Q: What does rev-vdW-DF2 give for H$_{2}$SeO$_{3}$ in P1, #1 (remark: doubtful)?
A: The directionally averaged hole effective mass (harmonic mean) is 2.923 mₑ.

Q: What does DFT-HSE06 give for cristobalite-like BPO$_{4}$?
A: The calculated VBM–CBM gap is 9.2 eV.